{"formula": "Ni(tmeda) adsorbed on Al/Ni-terminated NiAl(110)", "case": "tmeda: tetramethylethylenediamine", "xc": "rev-vdW-DF2", "nearest-neighbor distance from adsorbate Ni to surface Ni [angstrom]": 2.43, "closest Ni(ads)–Al(surf) contact [angstrom]": 2.58, "Ni-N bond length of the adsorbed species [angstrom]": 2.16, "C-N bond length of the adsorbed species [angstrom]": 1.48, "internal C-C bond length of the adsorbate [angstrom]": 1.51}